Calculations on the gas-phase dissociative electron attachment e⁻ + SiMe3I → SiMe3 + I⁻ with B2GP-PLYP-D3(BJ)//ωB97X-D3(BJ) (remark: not checked against measurements) yield a thermodynamic energy threshold E_thr at 0 K of 0.60 eV.
With transition-state theory on optB88-vdW//r²SCAN+rVV10, we obtain for tricarbonyl(trimethylenemethane)ruthenium adsorbed on a full inhibitor layer of (tert-butyl)(dimethylamino)dimethylsilane (bound by SiMe2(tBu)(NMe2) + H* → SiC6H15* + C2H7N; 2.1 per nm²) on amorphous SiO2 surface bearing 4.1 OH groups per nm² (1.45 nm² supercell, gas pressure 10 Pa) (remark: not checked against measurements; one patch of a glass that a learned potential made; the slab has a lower form; with estimated vibrations) a log₁₀ of the equilibrium fractional surface coverage of the undissociated molecule at 250 °C, reactions excluded of -5.7.
Calculations on an In atom (bonded to 5 O and 1 H; to 5 O without the defect; 2.00 Å from the defect) at interstitial H (charge -1; as H on metal; nearest metals In at 1.7 Å, In at 2.0 Å, In at 3.0 Å, In at 3.1 Å and In at 3.1 Å) in amorphous-phase In2O3 with HSE06 on r²SCAN geometries (remark: such values missed their lab check, which had only other elements; a learned potential made the glass; usually not the lowest form at this charge; includes a lasting rearrangement of the glass) yield a ¹¹⁵In quadrupolar coupling constant C_Q of 207 MHz.
Calculations on a-InGaZnO4 (cooled at 3 K/ps) with interstitial O (at a site where it rests at charge 0 as a peroxide ion, with O bonded to Ga at 1.98 Å, In at 2.39 Å, In at 2.48 Å, and O bonded to Zn at 2.09 Å, Zn at 2.12 Å, Ga at 2.13 Å) with HSE (remark: a learned potential made the glass; not checked against measurements, and a related check on crystals missed; a single hole may be bound too weakly; one site in one model; includes a lasting rearrangement of the glass) yield a (−/2−) level's depth below the conduction band minimum of 1.22 eV and a (−/2−) level relative to the valence band maximum of 1.43 eV.
Calculations on the bcc Mo(110) / 55.2 O atoms per nm² / bcc Mo(110) junction (listed from the bottom up, close-packed rows parallel) with r²SCAN + Landauer transport (remark: this method missed its lab check on sharp joins of pure metals; an idealized interface; a lower structure may exist) yield a spin-up specific resistance of 22.0 fΩ m² and a specific resistance, ↓ spin channel only of 68.9 fΩ m².
Calculations on Sb adatom on freestanding h-BN monolayer with a one-ring, six-atom pore, 6 rim atoms each bonded to one H with rev-vdW-DF2 on r²SCAN+rVV10 geometries (remark: the same calculation in r2SCAN+rVV10 missed its lab check; a lower state that displaces an atom of the sheet isn't counted) yield an E_sheet + E_free atom − E_sheet+atom at the most stable site of 0.20 eV and an energy at the most stable site relative to an adatom on the pristine sheet of -0.03 eV.
Calculations on the reaction Si-O + NH3 → Si-NH2 + H-O of one molecule with one Si-O bond in vitreous MgSiO3 (on average for 3 bonds taken as representative) with r²SCAN+rVV10 (remark: barely checked against measurements; a learned potential made the glass; probably about 0.2 eV too low, to judge by coupled cluster on molecules; the search is unsure in glasses with a metal; at some sites the attacked bond doesn't fully break; includes the molecule's move from another atom, where it may react more easily) yield an E_TS − E(lowest state of the molecule beside the bond) of 2.36 eV.
Calculations on CsCl-type LaZn (space group Pm-3m) (r2SCAN structure) with HSE (remark: the lattice has imaginary phonons at 295 K in one or more functionals) yield a ballistic conductance per unit area across the (001) plane of 0.545 ×10¹⁵ S/m², a ballistic conductance per unit area across the (110) plane of 0.602 ×10¹⁵ S/m² and a ballistic conductance per unit area across the (111) plane of 0.615 ×10¹⁵ S/m².